Simulation summary

bixbyite In2O3, interstitial Al (Al_i), charge state +3, free-carrier scattering neglected | HSE06 (partly with r²SCAN force constants) + T-matrix and Boltzmann transport (remark: the same calculation in r2SCAN missed its lab check on dopants that give free carriers; the defect's scattering is probably a little low) | lattice thermal conductivity at 300 K (1e17 defects/cm³): 12.7 W/(m K) | lattice thermal conductivity at 300 K (1e18 defects/cm³): 12.7 W/(m K) | lattice thermal conductivity at 300 K (1e19 defects/cm³): 11.9 W/(m K) | lattice thermal conductivity at 300 K (1e20 defects/cm³): 8.43 W/(m K)
H interstitial in amorphous In-Ga-Zn-O (In:Ga:Zn = 1:1:2), averaged over samples | r²SCAN + transition-state theory (remark: a learned potential made the glass; the activation energy is too high, to judge by measurements) | activation energy of the defect's diffusivity (charge +1, 100 to 400 °C): 1.15 eV
amorphous InGaZnO4, O atom (neighbours Zn at 1.93 Å (which has 4 O), Ga at 1.96 Å (4 O), Zn at 2.01 Å (5 O), In at 2.21 Å (6 O); 2.51 Å from the defect) at interstitial H (charge -1; as H on metal; nearest metals Ga at 1.7 Å, Zn at 1.7 Å, Zn at 2.8 Å, Ga at 3.1 Å and Zn at 3.2 Å) | HSE06 ΔSCF on r²SCAN geometries (remark: not checked against measurements; a learned potential made the glass; usually not the lowest form at this charge; without the cell's charged background, about 0.2 eV higher per unit of positive charge) | core-level O 1s binding-energy shift (relative to its element's mean in the defect-free film): -0.55 eV
gaseous Sc(MeCp)⁻, doublet, anion of: (methylcyclopentadienyl)scandium | ωB97X-D3(BJ) | shortest Sc-C distance (center to ligand): 2.465 Å | longest Sc-C distance (center to ligand): 2.557 Å
sodium–iodine neutral-atom pair in isolation, unrestricted formalism, lowest electronic state obtained | scalar-relativistic r²SCAN | net number of unpaired spins (0.2 Å apart): 0.00 | net number of unpaired spins (0.25 Å apart): 2 | net number of unpaired spins (0.3 Å apart): 2 | net number of unpaired spins (0.35 Å apart): 2 | net number of unpaired spins (0.4 Å apart): 2 | net number of unpaired spins (0.45 Å apart): 2
amorphous SiO2 bearing 4.1 OH groups per square nanometer, Cl atom (in Cl2Zr; bonded to Zr; one of 2 alike) of the adsorbed product of the step O-H* + O-ZrCl3* → (O)2ZrCl2* + HCl (earlier: ZrCl4 binds at O-H and loses Cl as HCl), adsorbed at an areal density of 0.69/nm² | PBEsol ΔSCF on r²SCAN+rVV10 geometries (remark: not checked against measurements; one small patch, and a learned potential made the glass; the surface is metastable, as it has a lower form; the product may have lower forms) | core-level Cl 2p3/2 binding-energy shift (relative to Cl bonded to Zr in gaseous ZrCl4): -0.83 eV
amorphous HfO2 between TiN(001) electrodes with 5.2 more O per nm², Ti atom (bonded to 2 O at 1.91 to 1.94 Å and 5 N at 2.11 to 2.62 Å; 0.4 Å outside the electrode's outer plane) in a stack | DFT (r2SCAN) (remark: one small model of the interface; the stack has a lower, rebuilt form) | Bader charge of Ti (ground state): 2.09 e
a rearranged form of bare β-Si3N4(0001), after replacing 4.0 N per nm² by 3 F each, 1.50 nm² cell | r²SCAN+rVV10 (remark: a rebuilt layer, which a real surface needn't reach) | number of broken back bonds in the cell: 3
H transfer from adsorbed N2H4 to adsorbed acac, giving Hacac* + NH2NH*, on Ir(211), Hacac: acetylacetone (enol), acac: acetylacetonate | harmonic transition-state theory on RPBE//rev-vdW-DF2 | log10 of the forward rate constant in s⁻¹ (200 °C, per site at unit coverages): 4.4 | log10 of the forward rate constant in s⁻¹ (300 °C, per site at unit coverages): 6.0 | log10 of the forward rate constant in s⁻¹ (400 °C, per site at unit coverages): 7.1 | log10 of the backward rate constant in s⁻¹ (300 °C, per site at unit coverages): 9.5
fluorinated monoclinic ZrO2(-111) surface at a F coverage of 18.0 nm⁻², reaction Zr* + 4 F* + 4 Si(CH3)3(OCH3)(g) → Zr vacancy + Zr(OCH3)4(g) + 4 SiF(CH3)3(g) at a top Zr atom (originally bonded to already come out onto the surface, 6.4 Å from its site, and has 6 F), reconstructed surface, 1.33 nm² cell | HSE06-D3(BJ)//r²SCAN+rVV10 (remark: r2SCAN+rVV10 missed its lab check on which materials etch; the surface has many rebuilt forms, and lower ones may exist; the surface is metastable, as it has a lower form) | overall reaction energy per atom removed: 2.16 eV
Cu substituting for Sc at the Σ11 (113)[1-10] symmetric tilt grain boundary in L12 Al3Sc, 0.9 solute atoms/nm² | r²SCAN + Landauer transport (remark: this method missed its lab check on pure metals' clean boundaries; may not be converged) | specific resistance added to the clean boundary's: -0.16 fΩ m² | specific resistance: 1.58 fΩ m² | mean electron reflection probability: 47.5 % | Landauer conductance per area: 0.3004 ×10¹⁵ S/m²
zinc blende AlN with Zn on 25% of the cation sites and Ta on 12.5% of the cation sites, stress-free, one quasi-random Al30Zn12Ta6N48 cell | r²SCAN+rVV10 | effective coordination number of N: 3.8 | mean bond length of N: 1.923 Å
reaction of the Cl⁻ anion with Al(OH)2(H2O)–OAl(OH)2(H2O) (model compound for Al2O3) that cleaves the Al–O linkage in water, plus 3 explicit H2O, etchant conc. 1 M, route beginning with attachment of the incoming group to the metal | PBE0-D3(BJ)/SMD//B3LYP-D4 (remark: this method missed its lab check; the change with temperature is unreliable; the metal has fewer neighbors than in many solids, so may react far more easily than its film; the metal may hold too few waters; ωB97M-V's barriers on metals are below measured ones; forms with a further bridge, which can be much lower, were left out) | log10 of the Eyring rate per bond in s⁻¹ (80 °C, 1 mol/L of etchant): 5.8
surface reaction WF6(ads) + SiCl3(ads) → WF5(ads) + SiCl3F(ads) on Si-terminated tetragonal WSi2(112) | harmonic transition-state theory on rev-vdW-DF2 (remark: this method missed its lab check on barriers; a much lower path may exist; further bonds break past the saddle) | log10 of the forward rate constant in s⁻¹ (200 °C, per site at unit coverages): -5.5 | log10 of the forward rate constant in s⁻¹ (300 °C, per site at unit coverages): -2.4 | log10 of the forward rate constant in s⁻¹ (400 °C, per site at unit coverages): -0.2 | log10 of the backward rate constant in s⁻¹ (300 °C, per site at unit coverages): -1.8
shandite-type Rh3S2Tl2, DFT-r2SCAN optimised crystal structure | r²SCAN + Boltzmann transport with a constant mean free path (remark: not checked against measurements) | transverse orbital magnetoresistance Δρ/ρ (averaged over three axes, with field times mean free path at 100 T nm): 0.40 % | transverse orbital magnetoresistance Δρ/ρ (averaged over three axes, with field times mean free path at 1000 T nm): 15 % | longitudinal orbital magnetoresistance Δρ/ρ (averaged over three axes, with field times mean free path at 100 T nm): 0.33 % | longitudinal orbital magnetoresistance Δρ/ρ (averaged over three axes, with field times mean free path at 1000 T nm): 11 %
gallium nitride (GaN) (P6_3mc), Mg substituting for Ga at a mixed (a+c) threading dislocation, 1/3⟨11-23⟩ dislocation on (1-100), line parallel to [0001], energetically preferred core among those found, defect–defect distance along the line 10.4 Å | DFT (r2SCAN) (remark: not checked against measurements) | transition level above the bulk valence band (+1/-1, at the core): 0.79 eV | transition level above the bulk valence band (0/-1, in the bulk): 0.07 eV
hydroxylated hexagonal La2O3(0001) at a coverage of 10.0 OH per nm², reaction O-H* + O-Hf(NMe2)3* → (O)2Hf(NMe2)2* + HNMe2 (later ligand exchange; following O-H* + Hf(NMe2)4 → O-Hf(NMe2)3* + HNMe2; the grafted Hf is bonded to one O and two OH of the surface), 1.20 nm² supercell | transition-state theory on r²SCAN+rVV10 (remark: this method missed its lab check on barriers) | log10 of the rate constant of crossing the barrier in s⁻¹ (100 °C): 10.3 | log10 of the rate constant of crossing the barrier in s⁻¹ (200 °C): 10.8 | log10 of the rate constant of crossing the barrier in s⁻¹ (300 °C): 11.2 | log10 of the rate constant of crossing the barrier in s⁻¹ (400 °C): 11.4
La11Ni4In9 intermetallic (Cmmm), DFT-r2SCAN optimised structure, c_0 < a_0 < b_0 | r²SCAN + spin-orbit coupling | ballistic conductance per area (across the (001) plane): 0.343 ×10¹⁵ S/m² | ballistic conductance per area (across the (100) plane): 0.129 ×10¹⁵ S/m² | ballistic conductance per area (across the (010) plane): 0.147 ×10¹⁵ S/m² | ballistic conductance per area (across the (110) plane): 0.140 ×10¹⁵ S/m² | ballistic conductance per area (across the (101) plane): 0.335 ×10¹⁵ S/m² | ballistic conductance per area (across the (011) plane): 0.340 ×10¹⁵ S/m²
gas-phase ion-pair formation e⁻ + ScCp3 → ScCp2⁺ + Cp⁻ + e⁻ | ωB97M-V//ωB97X-D3(BJ) (remark: not checked against measurements) | thermochemical threshold energy at 0 K: 6.40 eV
TiAl (P4/mmm), P migration by the interstitial mechanism, in the fastest direction, along [001], under 1 bar each of PH3 and H2, as if the solution stayed dilute and no compound formed | r²SCAN + harmonic transition-state theory (remark: not checked against measurements; run without spin, though r2SCAN would give the crystal moments) | log10 of the permeability in atoms/(m s) (100 °C): -11.6 | log10 of the permeability in atoms/(m s) (400 °C): 4.1 | log10 of the permeability in atoms/(m s) (800 °C): 11.5
clean Mo(110), reaction MoO2Cl2 → MoO2Cl* + Cl* at a full inhibitor layer of phenol (bound by phenol → C6H5O* + ½ H2; 2.6 per nm²), 1.54 nm² surface unit cell, gas-phase pressure of 10 Pa | transition-state theory on optB88-vdW//r²SCAN+rVV10 (remark: not checked against measurements; from a constrained structure, not a true saddle; the product can fall back, so it assumes a further step that takes 1 s; with estimated vibrations) | log10 of the net rate per site in s⁻¹, ignoring competing reactions (250 °C): -13.2 | log10 of the net rate per site in s⁻¹, ignoring competing reactions (400 °C): -13.5 | log10 of the net rate per site in s⁻¹, ignoring competing reactions (550 °C): -13.6
the gas-phase dissociative electron attachment e⁻ + SiMe2(NC4H8) → SiMe2 + NC4H8⁻, ligand: pyrrolidino | PBE0-D3(BJ)//ωB97X-D3(BJ) (remark: not checked against measurements) | thermochemical threshold energy at 0 K: 2.52 eV
single Pd atom on free-standing monolayer 1H-MoSe2 with a single Mo vacancy | HSE06+rVV10 on r²SCAN+rVV10 geometries (remark: not checked against measurements; leaving the opening costs more) | barrier to pass through the sheet from where it lands: 0.08 eV
an O vacancy near the interface of amorphous Al2O3 on ZnO(11-20), 3.8 Å into the ZnO from interface 1, total charge +1, reaction: H in the O vacancy → the vacancy + H on a nearby anion | DFT (r2SCAN) (remark: one path at one site in one model; the products have a lower arrangement; only H's modes are counted; not checked against measurements) | zero-point correction to the forward barrier (with hydrogen): -0.021 eV | zero-point correction to the forward barrier (with deuterium): -0.015 eV | zero-point correction to the reverse barrier (with hydrogen): -0.184 eV | zero-point correction to the reverse barrier (with deuterium): -0.130 eV | zero-point correction to the reaction energy (with hydrogen): 0.163 eV | zero-point correction to the reaction energy (with deuterium): 0.116 eV